The (001) surface of SnO2 (Pnma) (16.9 Å film) was studied in vdW-DF2 (remark: doubtful: it includes the strain energy of another functional's geometry), where its γ_surf equals 0.69 J/m².
Within r2SCAN, Ta(Ti) in Ti4Co7Ge6 (titanium cobalt germanide) (Im-3m, No. 229) (1 in 8) (remark: doubtful: it includes the strain energy of another functional's geometry) is found to have an energy of substitution of 1.04 eV.
Within r2SCAN, Ti(V) (site 5 of 5) in V5O12 (vanadium oxide) (P1, No. 1) (20% Ti) is found to have a unit cell dimension a of 4.857 Å, a lattice parameter b of 5.271 Å, a unit cell dimension c of 7.500 Å, a ⟨dNN⟩ (dopant site, 2-fold coordination) of 1.796 Å and a per-atom volume change ΔV/V0 of 2.345 %.
Within MEAM (force field), intermetallic Mn7CrCo (Fmm2, No. 42) is found to have a bulk elastic modulus of 147 GPa.
Within PBEsol, the (110) surface of PdAuIn2 (Fm-3m) (7.0 Å film) is found to have a density of states within about 0.2 eV of the Fermi energy of 0.323 states/eV per atom.
Within r2SCAN, Sc4SbTeSeS (P2/m, No. 10) is found to have a density of states within about 0.4 eV of the Fermi energy of 0.490 states/eV per atom, a polycrystalline shear modulus in the Voigt-Reuss-Hill approximation of 49.07 GPa, a Hill-averaged Young's modulus of 122.2 GPa, a mixing energy relative to Sc4SbTeSe2 and Sc4SbTeS2 in the P2/m structure of -7.330 meV/atom, a Poisson's ratio (Voigt–Reuss–Hill average) of 0.245 and a longitudinal sound velocity vl (polycrystalline) of 5.345 km/s.
Within r2SCAN, intermetallic PtAu20Cu14 (R3, No. 146) is found to have a density of states within about 0.4 eV of the Fermi energy of 0.294 states/eV per atom.
Mo(Nb)⁰ in intermetallic NbWMo2 (P4/mmm, No. 123) (32-atom cell) was studied in r2SCAN, where its mean outward displacement of first-shell atoms from the defect site equals -0.019 Å and its maximum host-atom displacement equals 0.019 Å.